Within RPBE, Ni₈Al(301) surface in I4/mmm is found to have an energy of oxygen adsorption with the revised Perdew–Burke–Ernzerhof (RPBE) functional of 0.049 eV. A neutral Vac(N) center in LiHf₂N₃ in Cmcm (N-rich limit) was studied in r2SCAN, where its formation energy E_f equals 3.0 eV. Within r2SCAN, Nb₈Rh₂₃Pt in P4/mmm is found to have a crystal density of 11.83 g/cm^3, a formation energy ΔEcp relative to the most competing phases of 4 meV/atom, a cohesive energy of the solid of 6.28 eV/atom and a density of states at the Fermi level of 0.50 per eV per atom. Within r2SCAN+rVV10, ScAg₂ in I4/mmm is found to have a bulk modulus K of 104 GPa.